DFT (r2SCAN) gives PbCd3SeS3 (Cm) a D_calc of 5.330 g/cc, an average nearest-neighbor distance ⟨d_NN⟩ of 2.593 angstrom, a unit-cell parameter a of 8.381 angstrom, a b-axis lattice constant of 8.779 angstrom, a cell parameter along the c axis of 7.120 angstrom and a cell angle beta (conventional cell) of 121.1 °.
PET-MAD-S 1.6 (machine-learned potential) predicts that ordered Ge0.5Si3.5C (R3m) (biaxially strained by -3% in the (0001) plane) has a volume of 16 A^3/atom.
r2SCAN+D3(BJ) predicts that carbon diselenide (CSe2) (Cmce) (at 1.5 gigapascals) has a volume of 25 A^3/atom.
PET-OMat-S (machine-learned potential) predicts that TaZrCrMo3 (R3m) has a volume of 17 A^3/atom.
DFT (LDA) gives ZnSnSe (P3m1) a calculated band-gap energy of 0.0 eV.
PET-MAD-S 1.6 (machine-learned potential) predicts that BaSrAuGe (R3m) has a lowest optical phonon frequency at Γ (imaginary shown as negative) of 60.78 1/cm.
DFT-PBEsol gives Be2CdZnSe4 (R3m) an effective mass of electrons of 0.14 m_0.
r2SCAN+SOC gives Na2PdClBr3 (Amm2) (remark: doubtful) a directionally averaged hole effective mass (harmonic mean) of 2.313 m_0.
DFT (LDA) predicts that ZrSe (P63/mmc) has an E_form of -1.5 eV/atom.
r2SCAN+D3(BJ) gives trigonal Se (P3121) (-3% biaxial strain in the (10-10) plane, other dimensions held) a strain energy E_s of 12.48 meV atom⁻¹ and a mean biaxial stress (tension positive) of -2.530 GPa.
hybrid DFT (HSE06) predicts that Co2SbAsS2 (P21) has a unit-cell parameter a of 5.687 angstrom, a b-axis lattice constant of 5.687 angstrom, a cell parameter along the c axis of 5.696 angstrom, a D_calc of 6.828 g/cc, an average nearest-neighbor distance ⟨d_NN⟩ of 2.306 angstrom and a cell angle beta (conventional cell) of 90.64 °.
HSEsol gives Mo2Co3Cu (R-3m) (remark: doubtful: the cells may be in different spin or electronic states, so their differences needn't come from the stated change) an average DOS within approximately ±0.2 eV of the Fermi level of 0.448 states/eV per atom.